Simulation summary

CaO6Pt3 in Cmmm, N dopant on an O site (N_O), 8p site (0.21, 0.37, 0) by r2SCAN with HSE06 band edges → (0/−1) charge transition level above the VBM 0.60 eV, (0/−1) charge transition level below the CBM 0.51 eV
FeSi-type RuSi in P213, B on Si's site by hybrid DFT (HSE06) → (0/−1) charge transition level above the VBM 0.01 eV, (0/−1) charge transition level below the CBM 0.75 eV
O20Sn9Ti in C2/m, Al dopant on a Ti site (Al_Ti) by r2SCAN with HSE06 band edges (remark: further charges may be stable) → (0/−1) charge transition level above the VBM 0.92 eV, (0/−1) charge transition level below the CBM 2.35 eV
monoclinic HfO2 in P21/c, complex formed by an Al dopant on a Hf site and a Lu dopant on a Hf site (Al_Hf–Lu_Hf) by hybrid DFT (HSE06) (remark: the host may rearrange around Al_Hf–Lu_Hf(+1); a lower state of Al_Hf–Lu_Hf(+1) may be missing; the host may rearrange around Al_Hf–Lu_Hf(0)) → (+1/0) charge transition level above the VBM 0.94 eV, (+1/0) charge transition level below the CBM 4.75 eV
La2S3 in Pnma, O on S's site, site 4c at 0.01 0.25 0.39 by r2SCAN+rVV10 with HSE06 band edges → (+1/0) charge transition level above the VBM 0.26 eV, (+1/0) charge transition level below the CBM 1.47 eV
21R-CSi in R3m, Li in an interstitial position (Li_i) by hybrid DFT (HSE06) → (+1/0) charge transition level above the VBM 2.67 eV, (+1/0) charge transition level below the CBM 0.07 eV
CdTe3Zn2 in Cc, Li dopant on a Cd site (Li_Cd) by hybrid DFT (HSE06) → (0/−1) charge transition level above the VBM 0.06 eV, (0/−1) charge transition level below the CBM 1.96 eV
Li2Se3Sn in Cc, Sb dopant on a Sn site (Sb_Sn) by r2SCAN+rVV10 with HSE06 band edges → (+1/0) charge transition level above the VBM 1.06 eV, (+1/0) charge transition level below the CBM 1.14 eV, (0/−1) charge transition level above the VBM 1.57 eV, (0/−1) charge transition level below the CBM 0.64 eV
As2SSe2 in C2/m, H in an interstitial position (H_i) by r2SCAN+rVV10 with HSE06 band edges → (+1/−1) charge transition level above the VBM 0.83 eV, (+1/−1) charge transition level below the CBM 0.27 eV
Sr3AlAs3 in Cmce, Sr vacancy, site 8f at 0 0.17 0.15 by hybrid DFT (HSE06) → (−1/−2) charge transition level above the VBM 0.49 eV, (−1/−2) charge transition level below the CBM 1.09 eV
BaHgSe2 in Pmc21, Ba self-interstitial (Ba_i) by hybrid DFT (HSE06) (remark: further charges may be stable) → (+2/0) charge transition level above the VBM 1.04 eV, (+2/0) charge transition level below the CBM 0.52 eV
ordered Mg0.5Zn0.5Se in R3m, Se self-interstitial (Se_i) by r2SCAN+rVV10 with HSE06 band edges → (+2/+1) charge transition level above the VBM 0.08 eV, (+2/+1) charge transition level below the CBM 2.68 eV, (+1/0) charge transition level above the VBM 0.53 eV, (+1/0) charge transition level below the CBM 2.24 eV
AlGaSe5Sr2 in Cmc21, Li dopant on a Sr site (Li_Sr), Wyckoff position 4a (0, 0.12, 0) by DD-RSH-CAM (remark: further charges may be stable) → (+1/0) charge transition level above the VBM 0.26 eV, (+1/0) charge transition level below the CBM 2.39 eV, (0/−1) charge transition level above the VBM 0.57 eV, (0/−1) charge transition level below the CBM 2.08 eV
C-type O3Y2, complex formed by a Si dopant on an Y site and H in an interstitial position (Si_Y–H_i) by PBE0 → (+2/0) charge transition level above the VBM 3.95 eV
Ba3CaSi2 in Ibam, interstitial Ca by hybrid DFT (HSE06) (remark: further charges may be stable) → (+2/+1) charge transition level above the VBM 0.34 eV, (+2/+1) charge transition level below the CBM 0.00 eV, (+1/0) charge transition level above the VBM 0.34 eV, (+1/0) charge transition level below the CBM 0.00 eV
Ge3O4 in P42/mbc, N dopant on an O site (N_O), Wyckoff position 8h (0.1, 0.62, 0) by r2SCAN with HSE06 band edges (remark: further charges may be stable) → (0/−1) charge transition level above the VBM 0.88 eV, (0/−1) charge transition level below the CBM 2.30 eV